r2SCAN+rVV10 run on Ru(EtCp)2 adsorbed on bare hexagonal La2O3(0001), coverage 0.83 per nm², intact finished: shortest bond from adsorbate H to surface La = 2.90 Å, largest change in Ru-C bond length on adsorption = 0.015 Å